Nb2AlC [R-3m], (0001) plane strained biaxially by +1.5% | r²SCAN (remark: without LO-TO splitting) | highest-frequency Γ mode without LO–TO splitting: 627 1/cm
TiPt5 [Cmmm] | HSE06 (remark: without LO-TO splitting) | highest-frequency Γ mode without LO–TO splitting: 224 1/cm
ZnO2 (zinc peroxide) [Pa-3] | PET-OMat-S (machine-learned potential) (remark: without LO-TO splitting) | highest-frequency Γ mode without LO–TO splitting: 846 1/cm
Ba4HfGe3O12 [P4/mmm] | MACE-MPA-0 (machine-learned potential) (remark: without LO-TO splitting) | highest-frequency Γ mode without LO–TO splitting: 714 1/cm